Simulation summary

We ran MN15 on Rb<sub>4</sub>H<sub>2</sub>ClBr (P2/m) (6 GPa) and found that its computed energy gap is 5.67 eV. We ran DFT (LDA) on Ag2ZnSnS4 (I-42m) and found that its formation energy from the elements is -0.43 eV/atom. We ran HLE16 on LiGaSeS (I212121) and found that its mean electronic dielectric constant ε<sub>∞</sub> is 4.270 and its long-wavelength refractive index n<sub>∞</sub> averaged over polarisation directions is 2.066. We ran r²SCAN+D3(BJ)-ATM on GaAl<sub>3</sub>SiO<sub>8</sub> (Cm) (remark: doubtful: it includes the strain energy of another functional's geometry) and found that its excess enthalpy over a mechanical mixture of C2/m Al<sub>4</sub>SiO<sub>8</sub> and C2/m Ga<sub>4</sub>SiO<sub>8</sub> is 9.688 meV atom⁻¹. When ordered NbAs<sub>0.25</sub>P<sub>0.75</sub> (Cm) is calculated with PET-OMat-S (machine-learned potential), the modulus of rigidity (Hill average) is 99.92 GPa, the VRH Young's modulus is 252.4 GPa, the ν<sub>VRH</sub> is 0.263, the polycrystalline longitudinal sound velocity is 6.788 km/s, the S-wave velocity of the polycrystalline material is 3.848 km/s and the θ<sub>D</sub> from the mean sound velocity is 499.4 K. When Cd<sub>2</sub>RbBO<sub>3</sub>Cl<sub>2</sub> (R32) is calculated with hybrid DFT (HSE06), the maximum phonon frequency at Γ (simulation cell) is 1261 cm^-1. When RbInF2Cl2 (P4/mmm) (on the lattice of CsInF2Cl2) is calculated with HSE06+BSE, the median energy of optical transitions is 8.615 eV. When Ni<sub>6</sub>VTa (Cmmm) (+1% uniaxial deformation along [100]) is calculated with PET-OMAD-S (machine-learned potential) (remark: without LO-TO splitting), the highest phonon wavenumber at q = 0 (without LO–TO splitting) is 276 cm^-1. We ran hybrid DFT (HSE06) on Al<sub>3</sub>GaAs<sub>3</sub>Sb (Cm) and found that its formation energy from the elements is -0.49 eV/atom. We ran HSEsol on Ge<sub>4</sub>Sn<sub>2</sub>S<sub>4</sub>TeSe (Cm) and found that its cell volume per atom is 22.8 Å³/atom. We ran LDA+SOC on Al<sub>5</sub>Pt<sub>4</sub>Rh (P4/m) (remark: doubtful) and found that its density of states within about 0.2 eV of the Fermi energy is 0.327 states/eV per atom. When BaRbF<sub>3</sub> (R3c) is calculated with PET-MAD-S 1.6 (machine-learned potential), the frequency of the lowest Γ-point optical mode (negative values denote imaginary frequencies) is 80.31 cm^-1. When P<sub>2</sub>Te<sub>5</sub> (C2/m) (same cell size and shape as As<sub>2</sub>Te<sub>5</sub>) is calculated with r²SCAN+D3(BJ) (remark: without LO-TO splitting), the highest phonon wavenumber at q = 0 (without LO–TO splitting) is 285 cm^-1. When PoAlGaSe<sub>4</sub> (I-4) is calculated with SCAN+rVV10, the hole effective mass (harmonic mean over directions) is 0.729 mₑ. When MoNbZrN<sub>3</sub> (P6<sub>3</sub>22) is calculated with DFT (LDA), the cell volume per atom is 10.7 Å³/atom. When HgPdTi<sub>4</sub> (P4/mmm) is calculated with hybrid DFT (HSE06), the computed energy gap is 0.00 eV.